Compound & Case & Method & Remark & Result \\
\hline
non-crystalline In–Ga–Zn oxide with [In]:[Ga]:[Zn] = 3:1:1 & O atom (bonded to 2 In, 1 Ga and 1 Zn; 2.77 Å from the defect) at an O vacancy (charge 0; the missing O was bonded to 3 In and 1 Ga; nearest metals Ga at 1.6 Å, In at 1.8 Å, In at 2.4 Å, In at 2.7 Å and In at 3.4 Å) & HSE06 on r²SCAN geometries & such values missed their lab check; a learned potential made the glass & C_Q(¹⁷O) 1.44 MHz \\
amorphous In-Ga-Zn oxide (In:Ga:Zn = 3:1:2) & O atom (bonded to 2 In and 1 Ga; to 2 In, 1 Ga and 1 Zn without the defect; 2.36 Å from the defect) at an O vacancy (charge 0; the missing O was bonded to 2 In and 1 Ga; nearest metals In at 1.7 Å, In at 1.9 Å, Ga at 2.3 Å, In at 3.3 Å and In at 3.7 Å) & HSE06 on r²SCAN geometries & such values missed their lab check; a learned potential made the glass; it may ionize in a larger cell & C_Q(¹⁷O) -2.80 MHz \\
non-crystalline In–Ga–Zn oxide with [In]:[Ga]:[Zn] = 1:4:1 & O atom (bonded to 3 Ga at 1.87 to 1.92 Å), quenched structure 1, no defects & r²SCAN with semicore states & such values missed their lab check; a learned potential made the glass & C_Q(¹⁷O) 4.61 MHz \\
non-crystalline In–Ga–Zn oxide with [In]:[Ga]:[Zn] = 2:2:1 & O atom (bonded to 4 In; 3.34 Å from the defect) at interstitial H (charge -1; as H on metal; nearest metals Zn at 1.6 Å, In at 2.1 Å, Ga at 2.7 Å, In at 2.8 Å and In at 3.3 Å) & HSE06 on r²SCAN geometries & such values missed their lab check; a learned potential made the glass; usually not the lowest form at this charge; includes a lasting rearrangement of the glass & C_Q(¹⁷O) -2.75 MHz \\
non-crystalline In–Ga–Zn oxide with [In]:[Ga]:[Zn] = 4:2:3 & O atom (neighbours Zn at 1.88 Å (which has 4 O), Zn at 1.90 Å (4 O), Zn at 1.95 Å (4 O); 2.34 Å from the defect) at interstitial H (charge -1; as H on metal; nearest metals Ga at 1.6 Å, Zn at 2.0 Å, In at 2.7 Å, Zn at 3.0 Å and Zn at 3.3 Å) & LAK on r²SCAN geometries & such values missed their lab check; a learned potential made the glass; usually not the lowest form at this charge & C_Q(¹⁷O) -3.72 MHz; asymmetry η$_{Q}$ of the quadrupole coupling tensor 0.70 \\
amorphous InGaZnO4 (cooled at 270 K/ps) & O atom (bonded to 1 In, 1 Ga and 2 Zn at 1.84 to 2.46 Å), defect-free, quenched sample 2 & r²SCAN with semicore states & such values missed their lab check; a learned potential made the glass & C_Q(¹⁷O) 2.94 MHz \\
amorphous form of In$_{2}$O$_{3}$ & O atom (bonded to 3 In; 3.66 Å from the defect) at an O vacancy holding one H (charge +1; as H on metal; the missing O was bonded to 3 In; nearest metals In at 2.2 Å, In at 2.2 Å, In at 2.3 Å, In at 3.8 Å and In at 3.8 Å) & r²SCAN & such values missed their lab check; a learned potential made the glass & C_Q(¹⁷O) 4.46 MHz; asymmetry η$_{Q}$ of the quadrupole coupling tensor 0.30 \\
amorphous ternary oxide containing indium and zinc in a mole ratio of 1 to 1 & O atom (bonded to 3 In; 3.15 Å from the defect) at an O vacancy holding two H (charge 0; as two H on metals; the missing O was bonded to 4 In; nearest metals In at 2.1 Å, In at 2.1 Å, In at 2.3 Å, In at 2.5 Å and In at 3.5 Å) & LAK on r²SCAN geometries & such values missed their lab check; a learned potential made the glass; includes a lasting rearrangement of the glass & C_Q(¹⁷O) 2.98 MHz \\
non-crystalline In–Ga–Zn oxide with [In]:[Ga]:[Zn] = 1:1:2 & O atom (bonded to 1 In, 1 Ga and 2 Zn at 1.95 to 2.16 Å), quenched structure 4, no defects & LAK on r²SCAN geometries & such values missed their lab check; a learned potential made the glass & C_Q(¹⁷O) -2.07 MHz \\
amorphous In-Ga-Zn oxide (In:Ga:Zn = 1:2:1) & O atom (bonded to 2 In and 2 Ga; to 1 In and 2 Ga without the defect; 3.10 Å from the defect) at an O vacancy holding one H (charge +1; as H on metal; the missing O was bonded to 1 In and 2 Ga; nearest metals Ga at 1.9 Å, In at 2.0 Å, Ga at 2.9 Å, In at 3.1 Å and Zn at 3.3 Å) & HSE06 on r²SCAN geometries & such values missed their lab check; a learned potential made the glass; includes a lasting rearrangement of the glass & C_Q(¹⁷O) 3.07 MHz \\
amorphous ternary oxide containing indium and gallium in a mole ratio of 1 to 1 & O atom (bonded to 2 In and 2 Ga; 3.43 Å from the defect) at interstitial H (charge +1; as a hydroxyl; nearest metals In at 2.6 Å, Ga at 2.8 Å, In at 2.8 Å, Ga at 3.0 Å and Ga at 3.0 Å) & HSE06 on r²SCAN geometries & such values missed their lab check; a learned potential made the glass & C_Q(¹⁷O) 1.29 MHz \\
amorphous In-Ga-Zn oxide (In:Ga:Zn = 2:1:1) & O atom (bonded to 2 In and 1 Ga; 2.94 Å from the defect) at interstitial H (charge +1; as a hydroxyl; nearest metals Ga at 2.4 Å, In at 2.7 Å, In at 2.8 Å, Ga at 2.9 Å and Zn at 3.0 Å) & HSE06 on r²SCAN geometries & such values missed their lab check; a learned potential made the glass & C_Q(¹⁷O) 5.34 MHz \\
amorphous ternary oxide containing indium and zinc in a mole ratio of 1 to 2 & O atom (bonded to 1 In and 3 Zn; 2.99 Å from the defect) at interstitial H (charge -1; as a hydroxyl; nearest metals Zn at 2.5 Å, Zn at 2.5 Å, Zn at 2.6 Å, Zn at 2.6 Å and In at 2.7 Å) & LAK on r²SCAN geometries & such values missed their lab check; a learned potential made the glass; it may ionize in a larger cell; metals trap two of the electrons, and in HSE06 such forms are almost never as stable as charge +1 & C_Q(¹⁷O) -1.55 MHz \\
amorphous Ga-Zn oxide (Ga:Zn = 5:1) & O atom (bonded to 3 Ga; 2.73 Å from the defect) at an O vacancy (charge 0; the missing O was bonded to 3 Ga; nearest metals Ga at 1.6 Å, Ga at 1.6 Å, Ga at 2.3 Å, Ga at 3.3 Å and Ga at 3.7 Å) & r²SCAN & such values missed their lab check; a learned potential made the glass & C_Q(¹⁷O) 5.80 MHz; asymmetry η$_{Q}$ of the quadrupole coupling tensor 0.30 \\
amorphous ternary oxide containing indium and gallium in a mole ratio of 1 to 5 & O atom (bonded to 3 Ga; 3.95 Å from the defect) at interstitial H (charge -1; as a hydroxyl; nearest metals Ga at 2.4 Å, Ga at 2.4 Å, In at 2.5 Å, In at 2.6 Å and Ga at 3.0 Å) & r²SCAN & such values missed their lab check; a learned potential made the glass; metals trap two of the electrons, and in HSE06 such forms are almost never as stable as charge +1 & C_Q(¹⁷O) 6.18 MHz; asymmetry η$_{Q}$ of the quadrupole coupling tensor 0.24 \\
amorphous ternary oxide containing indium and gallium in a mole ratio of 1 to 2 & O atom (bonded to 3 Ga at 1.84 to 1.96 Å) (the lower in coupling of 2 such), quenched structure 2, no defects & HSE06 on r²SCAN geometries & such values missed their lab check; a learned potential made the glass & C_Q(¹⁷O) 5.34 MHz \\
non-crystalline In–Ga–Zn oxide with [In]:[Ga]:[Zn] = 4:1:1 & O atom (of a hydroxyl; neighbours In at 2.18 Å (which has 6 O), In at 2.21 Å (6 O); H at 0.980 Å; 0.98 Å from the defect) at interstitial H (charge -1; as a hydroxyl; nearest metals In at 2.3 Å, Zn at 2.4 Å, In at 2.6 Å, In at 2.7 Å and In at 3.4 Å) & r²SCAN & such values missed their lab check; a learned potential made the glass; it may ionize in a larger cell; metals trap two of the electrons, and in HSE06 such forms are almost never as stable as charge +1; includes a lasting rearrangement of the glass & C_Q(¹⁷O) -5.62 MHz; asymmetry η$_{Q}$ of the quadrupole coupling tensor 0.69 \\
non-crystalline In–Ga–Zn oxide with [In]:[Ga]:[Zn] = 5:1:3 & O atom (bonded to 1 Ga and 2 Zn; 3.22 Å from the defect) at an O vacancy (charge +2; the missing O was bonded to 1 Ga and 2 Zn; nearest metals Zn at 2.4 Å, Zn at 2.5 Å, Ga at 2.7 Å, In at 2.9 Å and Ga at 3.4 Å) & LAK on r²SCAN geometries & such values missed their lab check; a learned potential made the glass & C_Q(¹⁷O) 5.20 MHz \\
non-crystalline In–Ga–Zn oxide with [In]:[Ga]:[Zn] = 5:1:6 & O atom (bonded to 2 In and 1 Zn; 3.28 Å from the defect) at an O vacancy (charge +2; the missing O was bonded to 1 In, 1 Ga and 2 Zn; nearest metals Zn at 2.0 Å, Ga at 2.1 Å, In at 2.3 Å, Zn at 2.8 Å and Zn at 3.0 Å) & LAK on r²SCAN geometries & such values missed their lab check; a learned potential made the glass & C_Q(¹⁷O) 3.90 MHz \\
non-crystalline In–Ga–Zn oxide with [In]:[Ga]:[Zn] = 1:3:2 & O atom (bonded to 2 Ga and 1 Zn at 1.82 to 2.00 Å), quenched structure 3, no defects & r²SCAN with semicore states & such values missed their lab check; a learned potential made the glass & C_Q(¹⁷O) 4.83 MHz \\
amorphous In-Ga-Zn oxide (In:Ga:Zn = 2:1:3) & O atom (of a hydroxyl; neighbours Zn at 2.16 Å (which has 6 O), In at 2.19 Å (5 O), Zn at 2.28 Å (5 O); H at 0.974 Å; 0.97 Å from the defect) at interstitial H (charge -1; as a hydroxyl; nearest metals Zn at 2.5 Å, Zn at 2.5 Å, Zn at 2.6 Å, In at 2.7 Å and In at 2.7 Å) & LAK on r²SCAN geometries & such values missed their lab check; a learned potential made the glass; metals trap two of the electrons, and in HSE06 such forms are almost never as stable as charge +1; includes a lasting rearrangement of the glass & C_Q(¹⁷O) -6.17 MHz; asymmetry η$_{Q}$ of the quadrupole coupling tensor 0.48 \\
amorphous In-Ga-Zn oxide (In:Ga:Zn = 3:2:1) & O atom (bonded to 1 In, 1 Ga and 2 Zn at 2.04 to 2.24 Å), defect-free, quenched sample 2 & r²SCAN & such values missed their lab check; a learned potential made the glass & C_Q(¹⁷O) -1.13 MHz; asymmetry η$_{Q}$ of the quadrupole coupling tensor 0.61 \\
amorphous ternary oxide containing indium and zinc in a mole ratio of 1 to 5 & O atom (bonded to 1 In and 3 Zn; 2.55 Å from the defect) at interstitial H (charge -1; as H on metal; nearest metals Zn at 1.6 Å, Zn at 1.7 Å, Zn at 2.7 Å, Zn at 2.7 Å and Zn at 2.8 Å) & HSE06 on r²SCAN geometries & such values missed their lab check; a learned potential made the glass; usually not the lowest form at this charge & C_Q(¹⁷O) -2.64 MHz \\
amorphous ternary oxide containing indium and zinc in a mole ratio of 5 to 1 & O atom (bonded to 4 In at 2.14 to 2.32 Å), quenched structure 1, no defects & r²SCAN with semicore states & such values missed their lab check; a learned potential made the glass & C_Q(¹⁷O) -1.78 MHz \\